Simulation summary

crystal; symmetry; lab value; functional; remark; formation energy [eV/atom]
IrCoSi2; Pmc2_1, #26; -; DFT-LDA; doubtful: it includes the strain energy of another functional's geometry; -0.7
WReS3Se; P3m1; -; PBE+D3(BJ); -; -0.6
ordered TiSnS3.5Se0.5; P3m1, #156; -; DFT-LDA; doubtful: it includes the strain energy of another functional's geometry; -0.9
Sc4C2Ge; R3m, #160; -; MACE-MPA-0 (machine-learned potential); doubtful: it includes the strain energy of another functional's geometry; -0.3
Nb3TaO8; Cmmm; -; DFT (PBEsol); -; -2.7
PbMn2GeO6; P4mm, #99; -; r2SCAN meta-GGA; doubtful: it includes the strain energy of another functional's geometry; -1.6
Cs2Ga2SO3; R-3m, #166; -; LAK; -; -1.8
ordered SnS1.25Se0.75; R3m, #160; -; DFT-LDA; -; -0.4
ordered Mg0.5Zn0.5Se; Cm, #8; -; DFT (PBEsol); -; -0.9
WTaCuAl5; P4/mmm, #123; -; DFT (PBE); -; -0.2
Sn3HfF10; Pmmm, #47; -; DFT (PBEsol); doubtful: it includes the strain energy of another functional's geometry; -2.7
HfSi3O8; P3m1, #156; -; DFT-LDA; doubtful: it includes the strain energy of another functional's geometry; -3.1
ordered Sn0.2Si0.3Ge0.5; Imm2, #44; -; vdW-DF-cx; -; 0.1
Pb3SSe2; Immm; -; PET-MAD-S 1.6 (machine-learned potential); -; -0.7
InGaNAs; P3m1, #156; -; MACE-MPA-0 (machine-learned potential); -; -0.1
Sr2Zr7O16; R-3, #148; -; MACE-MPA-0 (machine-learned potential); -; -3.5
PdIrGe; P6_3/mmc, #194; -; MACE-MPA-0 (machine-learned potential); -; -0.1
ordered CuIn0.5Al0.5O2; P-3m1, #164; -; DFT (PBEsol); -; -1.5
Na9Pb4; Cmcm, #63; Na9Pb4 (P63/mmc): formation enthalpy = -272 kJ/mol (298 K); DFT-LDA; doubtful: it includes the strain energy of another functional's geometry; -0.2
GeSi9; I-4m2; -; DFT (PBE); -; 0.0
ZrSiC2; P6_3mc, #186; -; DFT (PBEsol); -; 0.0
YPt5; P6/mmm; -; DFT-LDA; -; -0.7
Ge2Bi2STe4; Cm, #8; -; DFT (PBE); -; -0.1
ordered VSe0.5Te1.5; P-3m1, #164; -; PBE+D3(BJ); -; -0.4
BeZnSe2; P3m1; -; PET-OMat-S (machine-learned potential); -; -0.7
HfSnGe2O8; Cmm2; -; SevenNet-l3i5 (machine-learned potential); -; -2.0
ordered Ga0.75Al0.25P0.25As0.75; Cm, #8; -; AM05; -; -0.4
Ta2CN; C2/m, #12; -; PET-OMAD-S (machine-learned potential); -; -0.9
Cs2Sn2BrCl5; I4/mmm; -; r2SCAN meta-GGA; -; -1.6
SnTe; F-43m, #216; SnTe (cubic, Fm-3m): formation enthalpy = -61.1 kJ/mol; r2SCAN meta-GGA; doubtful: it includes the strain energy of another functional's geometry; 0.1
KBiHf2O6; Amm2; -; RPBE; -; -2.6
CaOs4Sb12 skutterudite; -; -; r2SCAN meta-GGA; -; -0.2